Calculated properties

Crystal; Space group; Case; Method; Remark; Result
H-passivated Si(111) (one H per top Si) after 5.2 per nm² of H-to-Cl exchange; -; one impact of a neutral 50 eV Ar atom, incident along the surface normal, aim point 0.1 Å from the topmost Si, trajectory 0.10 Å from H (1.5 Å above the top) and 0.10 Å from a top Si, T = 0 K, depth measured down from the topmost host atom (negative above); r²SCAN molecular dynamics; one trajectory, not a mean; "kinetic energy of the substrate at t = 0.8 fs 0.00 eV; kinetic energy of the substrate at t = 5 fs 0.00 eV; kinetic energy of the substrate at t = 9.2 fs 0.04 eV; kinetic energy of the substrate at t = 13.4 fs 0.42 eV; kinetic energy of the substrate at t = 17.3 fs 4.61 eV; kinetic energy of the substrate at t = 18.2 fs 9.16 eV"
bare β-Si3N4(0001); -; As atom (bonded to 3 H, and to Si of the surface) of intact adsorbed AsH3, coverage 0.67 per nm²; r²SCAN ΔSCF on r²SCAN+rVV10 geometries; "its lab check passed, but had no case like this; the surface is metastable, as it has a lower form; its calibration, in a metal, may not carry over; at best metastable, as a reacted form is lower"; As 3d5/2 core ionization energy (relative to the vacuum level of the surface with no adsorbate, calibrated using one experimental peak) 49.26 eV
4H-SiC; P63mc; vanadium (V, which isn't a vacancy) on Si's site, 4H polytype, charge 0, spin 1/2, on the quasi-cubic site of Si, about Cs symmetry, nucleus: Si with 4 C at 1.87 to 1.89 Å, 3.09 Å from the atom with the most spin, mean of 2 alike, the lower in isotropic coupling's size of 2 such; r²SCAN on HSE06 geometries; -; N↑ − N↓ in the atom's Voronoi cell 0.000 electrons
Re; P63/mmc; free-standing 2.9 nm thick (0001) film, 13 atomic layers, 300 K, current along [1-100]; PBEsol + non-self-consistent spin-orbit coupling on rescaled r²SCAN geometries; "not checked against measurements; a lower magnetic state may have been missed"; "Sharvin conductance per unit width 37.6 G₀/nm; ballistic conductance per unit area 1.01 ×10¹⁵ S/m²; ballistic conductance per unit area relative to bulk 1.04; relative conductivity σ/σ_bulk (constant-τ approximation, same τ for both) 1.02"
IrSi; #62; Ga diffusing by the vacancy mechanism, replacing silicon, paired with a silicon vacancy, b the shortest and c the longest axis; optB86b-vdW on r²SCAN geometries; the same calculation in r2SCAN missed its lab check; extrinsic diffusion activation energy (fixed vacancy concentration) 1.01 eV
amorphous In-Zn oxide (In:Zn = 1:1); -; "O atom (bonded to 3 In; 3.46 Å from the defect) at an O vacancy holding two H (charge +2; as one H on metal and a hydroxyl; the missing O was bonded to 3 In and 1 Zn; nearest metals Zn at 1.8 Å, In at 2.2 Å, In at 2.3 Å, In at 2.8 Å and In at 3.0 Å)"; LAK on r²SCAN geometries; "such values missed their lab check; a learned potential made the glass"; C_Q(¹⁷O) 5.21 MHz
Pd₂Si; #189; Fe on the Pd site, most stable of the symmetry-inequivalent sites; r²SCAN; not checked against measurements; heat of solution of iron (references: bulk Fe and bulk Pd) 1.21 eV
gas-phase dissociation NbCl4(OtBu) → NbCl3(OtBu) + Cl; -; -; PBE0-D3(BJ)//ωB97X-D3(BJ); not checked against measurements; ΔE_diss(0 K) 3.21 eV
OH-terminated MgO(111) (initial bridging hydroxyl density 13.1 nm⁻²) with 3.3 OH/nm² exchanged for Br; -; 0.92 nm^2 surface supercell; r²SCAN+rVV10; -; vacuum-level shift ΔE_vac from the unmodified surface, with the slab-interior potential as reference 2.92 eV
reaction MoCp(CO)2(NO)* → MoCp(CO)(NO)* + CO* on Mo(110) precovered with 9.1 CO per nm²; -; cell cross-section 1.75 nm^2; rev-vdW-DF2; the barrier may be too high, as the path starts above the reactants' lowest state; "molybdenum-oxygen distance in the activated complex (bond being broken) 2.94 Å; ν‡ (magnitude of the imaginary frequency, fixed slab) 133 cm^-1; net Bader charge of the adsorbate at the transition state -2.22 e; zero-point energy correction to the forward activation energy -0.05 eV"
F-covered bixbyite In₂O₃(111) with 3.4 F atoms per nm²; -; ligand transfer F* + HI → I* + HF, which hands I to a top In atom (originally bonded to 3 O and 3 F), 1.78 nm^2 surface supercell; r²SCAN+rVV10; "not checked against measurements; the reagent may bind far more strongly at the surface's O"; E_ads before reaction (negative = bound) -0.32 eV
the reaction SiH4* + Cl* → SiH3* + HCl* on Si-terminated tetragonal MoSi2(112) precovered with 4.8 Cl per nm²; -; 1.24 nm² cell; rev-vdW-DF2; "this method missed its lab check on clean surfaces' barriers; the surface itself rearranges; the layer rearranges into a higher form than its reference, and a lower one may exist"; "E_act vs. separately adsorbed reactants 1.40 eV; reverse activation barrier from the separately adsorbed products 0.81 eV; coverage-induced shift of the transition-state energy from its clean-surface value, both relative to the gas phase 0.57 eV"
oxygen vacancy (V_O) close to the interface between amorphous Y₂O₃ and amorphous SiO₂; -; 5.3 Å inside amorphous Y₂O₃ from interface 1, site with 3 bonds to Y, EF set at EV of amorphous Y₂O₃, exchange with O₂ molecules; HSE; "one site in one model; not checked against measurements"; "ΔHf (q = +1) 2.18 eV; ΔHf (q = 0) 6.25 eV"
a Si vacancy with added 3 H near the interface of HfO2 on Si(001); -; 3.1 Å into the Si from interface 1, the upper (001) face of Si against HfO2; r²SCAN; "one site in one model; includes a wider rearrangement of the stack; its rebonding leaves an atom further out short of a bond; not checked against measurements"; "binding energy (positive if bound) relative to 3 separate atoms of interstitial H 7.9 Å into the Si (Fermi level at the VBM of Si) 4.10 eV; binding energy (positive if bound) relative to 3 separate atoms of interstitial H 7.9 Å into the Si (Fermi level at mid-gap of Si) 5.91 eV"
clean Cu(111) surface; -; "Cl atom (bonded to Al, and to Cu of the surface; Cl-Al 2.17 Å, Cl-surface Cu 2.56 Å; one of 2 alike) of intact adsorbed Al2Cl6, 1.14 nm⁻² coverage"; r²SCAN+rVV10; "partly dissociated, with a bond stretched by over 18%; at best metastable, as a reacted form is lower"; height z (z = 0 at the top heavy atom of the adsorbate-free surface) 2.5 Å
Ru₂Si; #62; unsupported (100) film with a thickness of 0.7 nm, made, slab of 16 atomic planes cleaved to leave Ru 0.18 Å above the underlying Si plane on each face, conduction along [001] at 300 K; PBEsol on rescaled r²SCAN geometries; "not checked against measurements; functionals differ widely on its moments"; "G_ball/W (ΔEF = -0.2 eV) 3.79 G₀/nm; G_ball/W (ΔEF = -0.1 eV) 2.86 G₀/nm; G_ball/W (ΔEF = +0.1 eV) 3.75 G₀/nm; G_ball/W (ΔEF = +0.2 eV) 2.85 G₀/nm"
reaction Ir(cyclo[CCH2CH2CHCHCH2CH2CH])(Cp)* → Ir(Cp)* + cyclo[CCH2CH2CHCHCH2CH2CH]* on Ir(100); -; -; harmonic transition-state theory on optB88-vdW//rev-vdW-DF2; "the same calculation in rev-vdW-DF2 missed its lab check on barriers; an adsorbate's ring lies on the surface, and has nearly left its metal; the saddle is mainly another motion than the bond's breaking; further bonds break past the saddle"; "log10(k1/s⁻¹), forward step, T = 200 °C 4.7; log10(k1/s⁻¹), forward step, T = 300 °C 6.3; log10(k1/s⁻¹), forward step, T = 400 °C 7.5"
anatase TiO₂; #141; vacancy on the Ti sublattice, total spin moment of 2 μB in the 0 charge state and 1 μB in the -1 charge state, with a metastable structure in the -1 charge state; DD-r²SCAN; one charge is never the lowest (negative U); "offset ΔQ of the potential energy curve minima for charge states 0 and -1 3.53 amu^½ Å; maximum atomic displacement between charge states 0 and -1 0.54 Å"
TiSi₂; #63; B bound to the Ti vacancy, B coordination: 3 Si + 3 Ti, off-lattice host Si; r²SCAN; not checked against measurements; "interstitial B–vacancy binding energy without zero-point correction (positive = attractive) 0.76 eV; Eb of interstitial B to the vacancy (with ZPE, Eb > 0 for attraction) 0.80 eV"
wurtzite GaN; -; Be interstitial adjacent to Fe on the Ga site, charge +1, spin 2, about Cs symmetry, nucleus: Ga with 4 N at 1.92 to 1.96 Å, 3.23 Å from the atom with the most spin; HSE; -; "⁶⁹Ga quadrupolar coupling constant CQ 5.19 MHz; η 0.83; N↑ − N↓ in the atom's Voronoi cell 0.009 electrons; PAW-sphere s spin population of the atom 0.003 electrons; atomic p spin population ρp (PAW sphere) 0.004 electrons; d-orbital spin population in the atom's PAW sphere 0.003 electrons"
amorphous In-Zn-O with In:Zn = 5:1; -; "O atom (bonded to 4 In; 2.73 Å from the defect) at an O vacancy holding one H (charge +1; as H on metal; the missing O was bonded to 3 In and 1 Zn; nearest metals In at 2.1 Å, In at 2.2 Å, In at 2.6 Å, Zn at 3.3 Å and In at 3.4 Å)"; r²SCAN; "not checked against measurements; a learned potential made the glass; without the cell's charged background, about 0.2 eV higher per unit of positive charge; with the core hole its sign may differ"; "initial-state chemical shift of the O 1s binding energy from its mean in the defect-free film -0.23 eV; O 1s binding energy shift without final-state effects, relative to the same atom in the absence of the defect -0.04 eV"
gaseous Si(vinyl); -; name: vinylsilicon; binary-encounter-Bethe (BEB) theory on G0W0 levels//ωB97X-D3(BJ); this method missed its lab check; σ_max (total electron-impact ionization) 9.57 Å²
amorphous InGaZnO4 with 6.9 OH per nm²; -; "reaction O-H* + O-GaEt2* → (O)2GaEt* + C2H6 (later ligand exchange; following O-H* + GaEt3 → O-GaEt2* + C2H6; the grafted Ga is bonded to two O of the surface), 1.16 nm² cell"; RPBE//r²SCAN+rVV10; "not checked against measurements; one patch of a glass that a learned potential made"; "reaction energy with products at infinite separation -0.59 eV; pre-desorption reaction energy (to adsorbed products) 1.11 eV"
amorphous phase of In-Ga-Zn-O with 5:1:6 cation stoichiometry; -; "O atom (bonded to 1 In and 3 Zn; 3.95 Å from the defect) at an O vacancy with one H 2.1 Å away (charge -1; as H on metal; the missing O was bonded to 2 In and 2 Zn; the metals nearest to the vacant site are In at 1.4 Å, Zn at 2.2 Å, Zn at 2.6 Å, Zn at 2.7 Å and In at 2.7 Å)"; r²SCAN; "not checked against measurements; a learned potential made the glass; the structure isn't a minimum in HSE06; it may ionize in a larger cell; metals trap two of the electrons, and in HSE06 such forms are almost never as stable as charge +1; without the cell's charged background, about 0.2 eV higher per unit of positive charge; with the core hole its sign may differ"; "initial-state chemical shift of the O 1s binding energy from its mean in the defect-free film 0.21 eV; O 1s binding energy shift without final-state effects, relative to the same atom in the absence of the defect 0.05 eV"